Calculations on the band of the bend of NH bonded to two Si (the 2nd highest in wavenumber of 4 such; one mode per cell) at the reacting site after the step N-HfCl3* + NH3 → N-HfCl2(NH2)* + HCl (earlier: HfCl4 binds at N-H and loses Cl as HCl) on β-Si3N4(0001) with 6.0 NH2/nm² and 6.0 NH/nm² (1.5 nm² cell) with rev-vdW-DF2 (remark: not checked against measurements; the product may have lower forms) yield a per-cell infrared absorption intensity for light polarized normal to the surface of 2.8 km/mol.

Calculations on a C atom (in C12H27HfO3; bonded to 3 H and C; one of 9 alike) of the adsorbed product of the step O-H* + Hf(OtBu)4 → O-Hf(OtBu)3* + tBuOH on hydroxylated α-Al2O3(0001) slab carrying 15.3 bridging OH groups per square nanometer of surface (coverage 0.73 per nm²) with r2SCAN ΔSCF on r2SCAN+rVV10 geometries (remark: its lab check passed, but had no case like this; the product may have lower forms) yield an E_B(C 1s) (adsorbate-free surface E_vac = 0, calibrated to one experimental line) of 288.71 eV.

Calculations on a Mo atom (in C4MoO4; bonded to 4 C and O, and to 4 Rh of the surface) of reacted Mo(CO)6 (split into C4MoO4 (on Rh) and 2 × CO (on Rh)) on Rh(111) (clean surface) (coverage 1.01 per nm²) with r2SCAN+rVV10 (remark: other products may be lower) yield a shortest Mo–C bond of 1.99 angstrom, a longest Mo–C bond length of 2.67 angstrom, a r(Mo-O) of 2.30 angstrom, a length of the shortest bond from molybdenum to surface rhodium of 2.52 angstrom, a max. Mo-Rh bond length (adsorbate-substrate) of 3.13 angstrom and a vertical position with respect to the top non-H surface atom prior to adsorption of 2.2 angstrom.

Calculations on fcc-Cu(111) + 1 Ta adatom/cell (89 Å² surface cell) with PBEsol + Boltzmann transport (remark: the same calculation in r2SCAN missed its lab check; a lower electronic state was found but not used) yield a diffuse scattering fraction 1 - p (0 for specular scattering) of 0.719, a surface-scattering contribution to the resistivity–thickness product per surface, thick-film limit of 8.31 μΩ cm nm, a diffuse scattering cross-section per defect, σ_diff of 45.9 Å² and a Δ(ρt)/n_d with n_d in nm⁻² (clean surface as reference) of 5.30 μΩ cm nm.